DFT results

Compound & Space group & System & Method & Remark & Result \\
\hline
Ba$_{12}$SrAu$_7$ & R$\bar{3}$, no. 148 & (11$\bar{2}$0) surface plane & learned potential, on a structure that it relaxed and DFT didn't & - & MLIP adsorption energy of H (MLIP-relaxed structure, no DFT relaxation) -0.459 eV; E$_{ads}$ of CO (MLIP energy and geometry, no DFT relaxation) -0.93 eV; H adsorption energy minus CO adsorption energy from a machine-learned potential (geometry optimised with that potential, not DFT) 0.47 eV \\
Mg2InSbN4 & Pc & (001) surface & r2SCAN+rVV10 & may be polar & surface energy σ 2.1 J m-2 \\
Ag$_2$BeSnS$_4$ & I$\bar{4}$, no. 82 & - & HSE06+D3 & - & magnetization M 0.0 Bohr magnetons per atom \\
HgCdSeS & R3m, no. 160 & interstitial H & r2SCAN, against HSE06's band edges & - & defect formation energy of interstitial hydrogen in the +1 charge state for E$_F$ at the top of the valence band 0.33 eV \\
La$_3$Pt$_4$Al$_7$ & C2/m, no. 12 & - & r2SCAN+rVV10 & - & ΔE$_f$ -1.0 eV per atom \\
ZnGaPS & R3m & - & G₀W₀@r2SCAN & - & calculated G₀W₀ quasiparticle band gap 3.02 eV \\
ScMn$_4$Al$_8$ & I4/mmm, no. 139 & - & r2SCAN & - & highest magnetic moment on any atom 2.60 Bohr magnetons; magnetisation μ$_{0M}$ 0.00 T; absolute value of the spin polarization at E$_F$ 0.00 %; energy of the lowest non-ferromagnetic order relative to the ferromagnetic state -22 meV per magnetic atom \\
TlSbP$_2$S$_6$ & P2$_1$, no. 4 & (10$\bar{2}$) surface plane & r2SCAN+rVV10 & - & surface energy σ 0.3 J m-2 \\
ErTl$_7$ & P4/mmm, no. 123 & - & r2SCAN+rVV10 & - & modulus of rigidity (G) 12 GPa; Young's modulus (Y) 33 GPa \\
Ca$_2$SnO$_4$ & P4$_1$22, no. 91 & (210) surface plane & r2SCAN & on (210), nearest to Ca and O & r2SCAN H$_2$* dissociation barrier 0.20 eV; r2SCAN activation energy for H$_2$ dissociation from the gas phase 0.054 eV; transition-state (TS) energy for H$_2$ splitting at the r2SCAN level 0.05 eV \\
AgAsSe & Pnma & - & r2SCAN+rVV10 & with most of the surface rearranged & crystal elongation from the Wulff construction 1.11; ECS flatness 1.03; dominant facet family's share of the equilibrium crystal shape (ECS) area 21 %; mean specific surface energy of the Wulff polyhedron 0.431 J m-2; ΔE$_f$ (5 nm particle) 0.029 eV per atom; Wulff crystal sphericity 0.93 \\
Fe2AsS3 & Pm & - & r2SCAN & - & mass density 5.51 g/cm3; energy relative to competing phases 45 meV/atom; crystal binding energy relative to isolated atoms 3.92 eV per atom; electronic density of states at the Fermi level N(E$_F$) 0.07 per eV per atom \\